Computed values

formula & space group & system & theory & remark & result & measured \\
\hline
trigonal Hf2ZrS6 & #164 & strained +1.5% in shear between [11-20] and [1-100] & optB88-vdW & - & harmonic mean of the directional hole effective masses 0.709 m_e; E_strained − E_unstrained 0.943 meV atom⁻¹; τ 0.911 GPa & - \\
Pb3Zr2HfO9 & Pm & - & WC & - & harmonic mean of the directional hole effective masses 0.551 m_e & - \\
8H-ZnS & #186 & +2.4% (0001) biaxial strain & DFT-PBE & - & harmonic mean of the directional hole effective masses 0.385 m_e & unstrained ZnS (phase not stated): hole mass = 0.58 m_e \\
Ba2SnTiO6 & P4/mmm & -0.5% biaxial strain in the (110) plane & DFT-PBE & doubtful & harmonic mean of the directional hole effective masses 1.082 m_e & - \\
PbFBr & P4/nmm & - & DFT-PBEsol & - & harmonic mean of the directional hole effective masses 1.271 m_e & - \\
SnSi4C5 & I-4m2 & -1.5% biaxial strain in the (100) plane & DFT-PBEsol & doubtful & harmonic mean of the directional hole effective masses 0.544 m_e & - \\
sapphire (Al2O3) & - & -3.6% (0001) biaxial strain & LAK & - & harmonic mean of the directional hole effective masses 1.191 m_e & - \\
rhombohedral LaY3O6 & #146 & +1.2% (0001) biaxial strain & DFT-PBE & - & harmonic mean of the directional hole effective masses 1.877 m_e & - \\
CsAu2Cl3 & Cmcm & - & DFT (r2SCAN) & doubtful & harmonic mean of the directional hole effective masses 1.116 m_e & - \\
monoclinic YNbO4 & #4 & [001] axis strained by +2.25%, remaining dimensions unchanged & DFT-PBEsol & - & harmonic mean of the directional hole effective masses 1.862 m_e; E_strained − E_unstrained 3.867 meV atom⁻¹; uniaxial normal stress (compression negative) 4.753 GPa & - \\
Ge3SiO8 & P2/m & +2.4% biaxial strain in the (010) plane, other dimensions held & PBE+D3(BJ) & - & harmonic mean of the directional hole effective masses 1.394 m_e & - \\
cubic Bi2Sn2O7 & - & +3% (001) biaxial strain & DFT-PBEsol & - & harmonic mean of the directional hole effective masses 2.682 m_e; average in-plane normal stress (+ tensile, − compressive) 8.010 GPa & - \\
monoclinic Mg2CdZn3O6 & #8 & - & DFT (r2SCAN) & doubtful & harmonic mean of the directional hole effective masses 0.929 m_e & - \\
trigonal PbSnS2 & #156 & - & rev-vdW-DF2 & - & harmonic mean of the directional hole effective masses 0.234 m_e & - \\
rhombohedral VO & #166 & - & DFT-PBE & doubtful & harmonic mean of the directional hole effective masses 3.511 m_e & - \\
SnSi3C4 & Amm2 & -1.6% uniaxial strain along [100] & DFT (r2SCAN) & - & harmonic mean of the directional hole effective masses 0.458 m_e; E_strained − E_unstrained 3.878 meV atom⁻¹; uniaxial normal stress (compression negative) -6.592 GPa & - \\